First-principles data

Formula	Symmetry	Case	Theory	Result
ZrVSi2	P4/mmm	-	r2SCAN	electronic density of states near the Fermi level (within about 0.2 eV) 0.732 states/eV per atom; mean carrier speed at the Fermi energy 3.181 10⁵ m/s
Mo2AlN	P63/mmc	on the lattice of Ti2AlN	r2SCAN	electronic density of states near the Fermi level (within about 0.2 eV) 0.900 states/eV per atom